Calculated properties

compound & space group & system & method & remark & result \\
\hline
scandium monosilicide (ScSi) & Cmcm & exchange of a host Si atom with a neighboring Si vacancy, migration path of 3.67 Å, initial-to-final site vector (0, 0, -1) in crystal coordinates & PBEsol + a wind-force scattering model & the same calculation in r2SCAN missed its lab check; not relaxed in its magnetic state; its sign is often wrong in transition metals & wind effective charge–resistivity product K for current along the hop direction (negative if the atom is pushed with the electrons) -197 μΩ-cm \\
α-cristobalite SiO2(101) with 4.9 single silanols per nm² & - & etch step (*O)SiF3 + H2O(g) → *OH + SiF3(OH)(g) (H2O breaking the last Si-O back bond; once the site has reacted with 2 HF), 1.63 nm² cell & RPBE//r2SCAN+rVV10 & r2SCAN+rVV10 missed its lab check on barriers & activation energy E$_{a}$, referenced to the adsorbed state 1.41 eV; saddle-point energy relative to the separated reactants 1.15 eV; E$_{TS}$ − E$_{products}$(ads) 1.36 eV \\
unsupported (001) nanosheet comprising 6 cationic layers of t-Hf$_{0.5}$Zr$_{0.5}$O$_{2}$ (P42/nmc) & - & indexed on a 3.6 × 3.6 × 5.2 Å cell, Hf and Zr in alternate planes, with 1 × (3 O replaced by 2 N) on each face per 26 Å² cell & r2SCAN+rVV10 & not checked against measurements; the film left that phase as it relaxed, and what it became depends on the search & layer-resolved ECoN averaged over both slab faces, cation layer 1 from the surface 4.9; layer-resolved ECoN averaged over both slab faces, cation layer 2 from the surface 6.1; layer-resolved ECoN averaged over both slab faces, cation layer 3 from the surface 6.9 \\
gaseous MgCl(NH2) & - & name: amidochloromagnesium & PBE0-D3(BJ)//ωB97X-D3(BJ) & not checked against measurements & ionization energy without geometry relaxation 9.12 eV; adiabatic ionization energy 8.85 eV; vertical EA 0.25 eV; EA_adiab 0.71 eV; anion vertical detachment energy 1.41 eV \\
ligand substitution [Mn(HO$_{2}$)(H$_{2}$O)$_{5}$]⁺ + HO$_{2}$⁻ → [Mn(HO$_{2}$)$_{2}$(H$_{2}$O)$_{4}$] + H$_{2}$O in aqueous solution & - & ligand, in any protonation state: peroxide & LC-ωPBE-D3(BJ)/SMD//B3LYP-D4 with no outer waters & the same calculation in ωB97M-V/SMD missed its lab check; the method's mean absolute error on like measurements is 8.8 log units & lg K for complex formation at 25 °C 6.2 \\
a-InGaZnO$_{4}$ cooled at a rate of 270 × 10¹² K/s & - & metal with the most spin at an O vacancy (charge +1) & LAK on r2SCAN geometries & not checked against measurements; a learned potential made the glass; the isotropic part lacks core polarization; such forms are almost never the stable ones; some sites may ionize in a larger cell; some sites aren't minima in HSE06; some sites ionize in HSE06 & isotropic ⁶⁹Ga hyperfine coupling (mean over 12 sites where that is Ga) 1614 MHz; isotropic ⁶⁹Ga hyperfine coupling (lowest of 12 sites where that is Ga) 913 MHz; isotropic ⁶⁹Ga hyperfine coupling (highest of 12 sites where that is Ga) 3119 MHz; scatter (1σ) of the isotropic ⁶⁹Ga hyperfine coupling (over 12 sites where that is Ga) 669 MHz \\
gaseous [VPh4]2 & - & - & ωB97M-V//PBE0-D3(BJ) & a ground state's spin is unsure & energy of the broken-symmetry singlet relative to the triplet 0.1 kJ mol⁻¹ \\
wurtzite GaN with Zn on 16.7% of the cation sites and Nb on 8.33% of the cation sites & - & stress-free, one quasi-random Ga36Zn8Nb4N48 cell & r2SCAN+rVV10 & not checked against measurements & k_t² 2.2 % \\
gas-phase dissociative ionization e⁻ + GaEtCl → GaCl + C2H5⁺ + 2 e⁻ & - & - & CCSD(T)//ωB97X-D3(BJ) & not checked against measurements & thermochemical onset at 0 K 8.76 eV \\
O-doped Rh(100) (one substitutional dopant, site 3.7 Å below the surface) & - & off-site relaxation of O & rev-vdW-DF2 & this method missed its lab check on pure metals & substitution energy of O for Rh (O referenced to gas-phase H$_{2}$O minus H$_{2}$, Rh to solid Rh) 3.72 eV \\
monoclinic gallia & - & Hg-for-Ga substitution, 6-coordinate Ga site, mean Ga–O bond length 2.00 Å, spin-only moments 1 μB (charge 0) and 0 μB (charge -1) & HSE06 & - & total mass-weighted distortion ΔQ (0/-1) 3.15 amu^½ Å; maximum displacement of any atom between the q = 0 and q = -1 geometries 0.19 Å \\
Mn adatom on bare TiN(100) & - & - & r2SCAN+rVV10 & this method missed its lab check on metal adatoms; the program warned about an electronic state & E$_{ad}$, free-atom reference (negative for exothermic adsorption) -1.601 eV \\